DFT results

When Pt(111) with adsorbed CH3CH2I is calculated with rev-vdW-DF2, the shortest bond from adsorbate I to surface Pt is 2.70 Å, the C-H bond length within the adsorbate is 1.10 Å, the C-C bond length within the adsorbate is 1.50 Å and the C-I bond length within the adsorbate is 2.26 Å.